crystal & case & functional & remark & result \\
\hline
substitutional Al on the Si site at the β-Si3N4/Si(111) interface & 1.95·10¹⁴ at./cm² & HSE06 & an idealized interface; this method failed its lab check & dopant segregation energy (interface minus Si bulk) -1.10 eV \\
carbon occupying the nitrogen site at the boundary between the AlN layer and the underlying GaN(0001) & 2.85·10¹⁴ at./cm² & r2SCAN & - & interfacial segregation energy relative to bulk GaN -0.03 eV; interfacial segregation energy relative to bulk AlN -1.19 eV; solute energy within AlN referenced to that within GaN 1.16 eV \\
In_Si at the PtSi(110)/Si(111) interface & 1.3·10¹⁴ at./cm² & HSE06 & an idealized interface; the same calculation in r2SCAN failed its lab check & dopant segregation energy (interface minus Si bulk) -2.20 eV; interfacial segregation energy relative to bulk PtSi -0.92 eV; relative solute energy in bulk PtSi (solute in bulk Si taken as zero) -1.28 eV; change in electron barrier height upon doping 0.09 eV \\
interfacial As_Ge or As_Si defect in the Si0.75Ge0.25/Si(001) heterostructure & 0.84·10¹⁴ at./cm² & r2SCAN & the alloy is an ordered stand-in & dopant segregation energy (interface minus Si bulk) -0.02 eV; interfacial segregation energy relative to bulk Si0.75Ge0.25 0.03 eV \\